Calculated properties

HSE06 ΔSCF on r2SCAN+rVV10 geometries predicts that a C atom (in C6H16HfN2; bonded to 3 H and C; one of 2 alike) of the adsorbed product of the step O-H* + O-Hf(NEtMe)3* → (O)2Hf(NEtMe)2* + HNEtMe (earlier: Hf(NEtMe)4 binds at O-H and loses NEtMe as HNEtMe) on amorphous SiO2 with 4.1 OH per nm² (coverage 0.69 per nm²) (remark: not checked against measurements; one small patch, and a learned potential made the glass; the surface is metastable, as it has a lower form; the product may have lower forms) has a C 1s CLS (ref.: C bonded to 3 H and 1 C in gaseous Hf(NMeEt)4) of -0.29 eV.
r2SCAN-D4//ωB97X-D3(BJ) predicts that the SbCl$_2$(OH$_2$) + Cl channel of gas-phase SbCl$_3$(OH$_2$) dissociation (remark: not checked against measurements) has a bond dissociation energy D_0 of 3.47 eV.
hybrid DFT (HSE06) gives As on Ge's site in cristobalite-like GeSe2 [I-42d] (remark: a charge may not be stable; the host's gap may be too narrow; this method missed its lab check) an E(+/0) - E$_{VBM}$ of 1.21 eV, an E$_{CBM}$ - E(+/0) of 1.27 eV, an E(0/-) - E$_{VBM}$ of 1.26 eV and an E$_{CBM}$ - E(0/-) of 1.22 eV.
r2SCAN+rVV10 gives the reaction SnCl4(g) + H* → SnCl3* + HCl(g) (exchange with a surface group; the two bonds swap partners) at a surface Si atom on H-covered Si(001)-2×1 (2.36 nm² cell) (remark: not checked against measurements) a ΔE$_{ads}$ before reaction (negative if bound) of -0.38 eV.